{"formula": "GaN", "case": "(Ca_Ga + As_N) complex, charge +2, spin 1/2, about C1 symmetry", "xc": "r2SCAN on HSE06 geometries", "spin population summed over all As atoms [electrons]": 0.40, "spin population summed over all Ca atoms [electrons]": 0.02, "spin population summed over all Ga atoms [electrons]": 0.11, "spin population summed over all N atoms [electrons]": 0.47}